DFT results

Calculations on TiAu2 (space group I4/mmm) with PBE+D3 yield an energy of formation of -0.5 eV/atom.

With LAK, we obtain for orthorhombic BaHgS2 (space group Pmc21) a computed least direct gap of 1.70 eV.